{"compound": "Sn₃Se₂I₂", "space_group": "C2/m", "system": "constrained to the Sn₃S₂I₂ lattice", "method": "DFT-HSE06", "theoretical direct band gap [eV]": 0.820}
{"compound": "Pd₃Au", "space_group": "I4/mmm", "system": "biaxial ε_∥ = -2.25%, (100) plane", "method": "DFT-PBEsol", "electronic density of states near the Fermi level (within about 0.2 eV) [states/eV per atom]": 1.498, "mean Fermi velocity ⟨v_F⟩ [10⁵ m/s]": 2.505, "E(ε) − E(0) [meV/atom]": 7.054, "average of the two in-plane principal stresses (tension taken as positive) [GPa]": -3.660}